DFT results

r²SCAN run on Ca-Mg-In-Ga compound Ca3Mg3In2Ga (P-62m), (10-10) slab, film thickness 20.6 Å finished: E_vac − EF = 3.2 eV
GGA-PBEsol run on Sc4STe5 (C2/m) finished: mean atomic volume = 26 A^3/atom